Calculated properties

HSE06 predicts that Mg$_{4}$ZnSe$_{5}$ (space group R3m, no. 160) (at a pressure of 6 GPa) has a volume per atom of 23.4 Å3/atom.